## MoSi₂ [I4/mmm], molybdenum-on-silicon-site plus silicon monovacancy pair
PBEsol results
remark: the same calculation in r2SCAN missed its lab check on diffusion in compounds; uses lower magnetic states in which it wasn't relaxed; may not be converged with the cell's size
activation energy of diffusion, formation plus migration (in the basal plane, stoichiometric crystal at 300 °C): 6.73 eV

## WSi2 [I4/mmm], Si on W's site paired with one W vacancy
r²SCAN results
remark: this method missed its lab check on diffusion in compounds; a lower path may exist; may not be converged with the cell's size
activation energy of diffusion, formation plus migration (in the basal plane, stoichiometric crystal at 300 °C): 10.49 eV
activation energy of diffusion, formation plus migration (along c, stoichiometric crystal at 300 °C): 12.61 eV